r²SCAN on HSE06 geometries gives the N-vacancy pair (N_O–V_Y) in cubic Y2O3 (charge -1, spin 1/2, on the Y site with 6 O at a mean 2.28 Å, about C1 symmetry, nucleus: Y with 5 O at 2.21 to 2.34 Å and 1 N at 2.55 Å, 2.55 Å from the atom with the most spin) (remark: this charge is never the stable one; the isotropic part lacks core polarization) an isotropic part of the ⁸⁹Y hyperfine tensor of 6.96 MHz and an anisotropic ⁸⁹Y hyperfine parameter b (A∥ = a + 2b) of -0.45 MHz.